crystal  theory  remark  result
Cu (111) on an AlF<sub>3</sub> (10−10) substrate  r2SCAN+rVV10 with HSE06 band edges  -  φ<sub>Bn</sub> 2.82 eV
Pnma Ni2Si(101) on I4/mmm Ba4As2O(110)  r2SCAN+rVV10 with HSE06 band edges  this method failed a lab check: a barrier's change between two metals on one substrate  φ<sub>Bn</sub> 0.674 eV; φ<sub>Bp</sub> 0.458 eV
R32 Ni3S2(10-11) on Fd-3m ZnAl2O4(100)  r2SCAN+rVV10 with HSE06 band edges  this method failed a lab check: a barrier's change between two metals on one substrate  φ<sub>Bn</sub> 2.28 eV; φ<sub>Bp</sub> 3.76 eV
Fm-3m Ag(110) on C2/c YNbO4(010)  r2SCAN+rVV10 with HSE06 band edges  this method failed a lab check: a barrier's change between two metals on one substrate  φ<sub>Bn</sub> 0.644 eV; φ<sub>Bp</sub> 4.54 eV
Zn/InAlP<sub>2</sub> (110) interface  r2SCAN with HSE06 band edges  this method failed a lab check: a barrier's change between two contacts on one III–V crystal; this method failed a lab check: a barrier's change between two nitrides or other such compounds on Si or Ge  φ<sub>Bn</sub> 1.13 eV; φ<sub>Bp</sub> 1.10 eV
cubic CoSi (110) deposited on tetragonal ZnSiAs<sub>2</sub> (110)  r2SCAN+rVV10 with HSE06 band edges  this method failed a lab check: a barrier's change between two metals on one substrate  φ<sub>Bn</sub> 0.931 eV; φ<sub>Bp</sub> 0.763 eV
orthorhombic Nb<sub>5</sub>B<sub>6</sub> (010) deposited on tetragonal Ca<sub>4</sub>Sb<sub>2</sub>O (001)  r2SCAN+rVV10 with HSE06 band edges  this method failed a lab check: a barrier's change between two metals on one substrate  φ<sub>Bn</sub> -0.158 eV; φ<sub>Bp</sub> 1.52 eV
fcc Ag (100) deposited on orthorhombic KO (010)  r2SCAN+rVV10 with HSE06 band edges  this method failed a lab check: a barrier's change between two metals on one substrate  φ<sub>Bn</sub> 2.96 eV; φ<sub>Bp</sub> 1.27 eV
Pt (111) on a BaO (001) substrate  r2SCAN+rVV10 with HSE06 band edges  -  φ<sub>Bn</sub> 2.07 eV
ML arsenene on a TiN (100) electrode  r2SCAN+rVV10 with HSE06 band edges  this method failed a lab check: a barrier's change between two contacts, against spectra  φ<sub>Bn</sub> 0.196 eV; φ<sub>Bp</sub> 1.91 eV
monolayer α-In2Se3 (tetrahedral In down) on Re(10-10)  r2SCAN+rVV10 with HSE06 band edges  the sheet didn't stay whole; this method failed a lab check: a barrier's change between two contacts, against spectra  φ<sub>Bn</sub> 0.262 eV; φ<sub>Bp</sub> 1.28 eV
Tl/CdS (000-1) interface  r2SCAN with HSE06 band edges  this method failed a lab check: a barrier's change between two contacts on one III–V crystal; this method failed a lab check: a barrier's change between two nitrides or other such compounds on Si or Ge  φ<sub>Bn</sub> 0.743 eV; φ<sub>Bp</sub> 1.42 eV
cubic CoGa (110) deposited on M'-GdTaO<sub>4</sub> (001), fit 3  r2SCAN+rVV10 with HSE06 band edges  this method failed a lab check: a barrier's change between two metals on one substrate; 4f levels left out  φ<sub>Bn</sub> 1.30 eV; φ<sub>Bp</sub> 4.30 eV
In (101) on a Sr-terminated SrZrO<sub>3</sub> (101) substrate  r2SCAN+rVV10 with HSE06 band edges  -  φ<sub>Bn</sub> 1.52 eV
NiSb/InGaAs<sub>2</sub> (110) interface  r2SCAN with HSE06 band edges  this method failed a lab check: a barrier's change between two contacts on one III–V crystal; this method failed a lab check: a barrier's change between two nitrides or other such compounds on Si or Ge  φ<sub>Bn</sub> 0.0607 eV; φ<sub>Bp</sub> 0.458 eV
fcc Cu (100) deposited on tetragonal AgYTe<sub>2</sub> (001)  r2SCAN+rVV10 with HSE06 band edges  this method failed a lab check: a barrier's change between two metals on one substrate  φ<sub>Bn</sub> 0.488 eV; φ<sub>Bp</sub> 0.949 eV
YSi/ZnS (001) interface  r2SCAN with HSE06 band edges  this method failed a lab check: a barrier's change between two contacts on one III–V crystal; this method failed a lab check: a barrier's change between two nitrides or other such compounds on Si or Ge  φ<sub>Bn</sub> 1.08 eV; φ<sub>Bp</sub> 2.28 eV
hexagonal Zr (0001) deposited on thortveitite-type In<sub>2</sub>Si<sub>2</sub>O<sub>7</sub> (110)  r2SCAN+rVV10 with HSE06 band edges  this method failed a lab check: a barrier's change between two metals on one substrate  φ<sub>Bn</sub> 0.0395 eV; φ<sub>Bp</sub> 4.74 eV
tetragonal HfH<sub>2</sub> (101) deposited on cubic Ar (110)  r2SCAN+rVV10 with HSE06 band edges  this method failed a lab check: a barrier's change between two metals on one substrate  φ<sub>Bn</sub> 3.13 eV; φ<sub>Bp</sub> 7.28 eV
CsCl-type NdCd (110) deposited on monoclinic InTaO<sub>4</sub> (110)  r2SCAN+rVV10 with HSE06 band edges  this method failed a lab check: a barrier's change between two metals on one substrate; 4f levels left out  φ<sub>Bn</sub> 1.05 eV; φ<sub>Bp</sub> 4.31 eV
fcc Pt (110) deposited on 2H-AgAlO<sub>2</sub> (10-10)  r2SCAN+rVV10 with HSE06 band edges  this method failed a lab check: a barrier's change between two metals on one substrate  φ<sub>Bn</sub> 1.27 eV; φ<sub>Bp</sub> 1.61 eV
fcc Cu (100) deposited on trigonal CaMg<sub>2</sub>Sb<sub>2</sub> (0001), fit 3  r2SCAN+rVV10 with HSE06 band edges  this method failed a lab check: a barrier's change between two metals on one substrate  φ<sub>Bn</sub> 0.575 eV; φ<sub>Bp</sub> 0.599 eV
La/BAs (110) interface  r2SCAN with HSE06 band edges  this method failed a lab check: a barrier's change between two contacts on one III–V crystal; this method failed a lab check: a barrier's change between two nitrides or other such compounds on Si or Ge  φ<sub>Bn</sub> 1.44 eV; φ<sub>Bp</sub> 0.322 eV
fluorite-type NiSi<sub>2</sub> (111) deposited on rhombohedral AlF<sub>3</sub> (0001), fit 2  r2SCAN+rVV10 with HSE06 band edges  this method failed a lab check: a barrier's change between two metals on one substrate  φ<sub>Bn</sub> 3.30 eV; φ<sub>Bp</sub> 7.45 eV